Simulation summary

We ran r2SCAN meta-GGA on alpha-WB and found that its average imaginary part of the interband relative permittivity (800–2500 nm) is 49.